Simulation summary

initially bare anatase TiO2(101), after adsorbing 5.2 HBr per nm², reaction HBr(g) → HBr(surface, split or whole), 1.16 nm² cell / HSE06//r2SCAN+rVV10 (remark: not checked against measurements) / average reaction energy from zero to this coverage: -1.00 eV / mean reaction energy between 3.4 nm⁻² and this coverage: -1.04 eV
2H-AlN, sodium incorporated on the aluminum sublattice (Na_Al), charge -2 / DFT (PBEsol) / distance between Na and its 3 nearest N neighbours: 2.15 Å / Na–N bond-stretching force constant (3 nearest N neighbours): 5.4 eV/Å² / 4th shortest Na–N interatomic distance: 2.20 Å / spring constant along the line from sodium to the 4th closest nitrogen atom: 4.0 eV/Å²
aqueous [Cu(C6H5O7)(OH)(H2O)]²⁻, distorted square pyramidal, doublet, ligand bound by 1 alcohol OH and 2 carboxyl O, protonated at coordinated alcohol O; ligand, in any protonation state: citrate / ωB97M-V/SMD//B3LYP-D4 with no outer waters / HOMO energy level (E_HOMO): -9.422 eV / E(LUMO) (may correspond to a diffuse state): 0.152 eV / continuum solvation energy: -802.2 kJ mol⁻¹ / μ (center-of-mass origin): 9.37 D
monoclinic ZrO2 (space group P21/c), vacancy of O next to a vacancy of Zr, charge -1, spin 1/2, on the O site with 3 Zr at a mean 2.09 Å, about C1 symmetry, nucleus: Zr with 7 O at 2.04 to 2.28 Å, 4.55 Å from the atom with the most spin / hybrid DFT (HSE06) (remark: this charge is never the stable one; the isotropic part lacks core polarization) / anisotropic component (A∥ − A_iso)/2 of the ⁹¹Zr hyperfine tensor: -0.31 MHz